Computed values

With hybrid DFT (HSE06), we obtain for MgMnC<sub>2</sub>O<sub>6</sub> in No. 148 (-0.5% biaxial strain in the (10-10) plane) a magnetization M of 0.5 μB per atom.
With DFT (PBEsol), we obtain for ZrNbMn<sub>2</sub> in No. 123 a magnetization M of 0.1 μB per atom.